DFT results

GGA-PBE predicts that Co2SiO4 [Fd-3m] (-1.5% biaxial strain in the (001) plane) (remark: doubtful) has a lattice strain Δd/d0 of the (001) planes of 1.435 %.

GGA-PBEsol gives Co2HfSi2 [I4/mmm] (+0.8% biaxial strain in the (001) plane) a lattice strain Δd/d0 of the (001) planes of -0.645 %.

GGA-PBE gives In4Sn [C2/m] (+1.5% biaxial strain in the (001) plane) a lattice strain Δd/d0 of the (001) planes of -0.968 %.

GGA-PBEsol predicts that HfZrGe2O8 [I-4] (-1.5% biaxial strain in the (001) plane) has a lattice strain Δd/d0 of the (001) planes of 1.305 %.

LDA predicts that ordered Hf₀.₅Zr₀.₅O₂ [P4̄m2] (biaxially strained by -1.5% in the (001) plane) has a lattice strain Δd/d0 of the (001) planes of 0.708 %.

GGA-PBEsol gives LaRuSi [P4/nmm] (-4.5% biaxial strain in the (001) plane) a lattice strain Δd/d0 of the (001) planes of 5.058 %.

r²SCAN gives LuNi₂Si₂ [I4/mmm] (biaxially strained by -2% in the (001) plane) a lattice strain Δd/d0 of the (001) planes of 1.911 %.

GGA-PBEsol predicts that ordered Ga₀.₇₅In₀.₁₂₅Al₀.₁₂₅N [P4̄2m] (biaxially strained by -0.5% in the (001) plane) has a lattice strain Δd/d0 of the (001) planes of 0.567 %.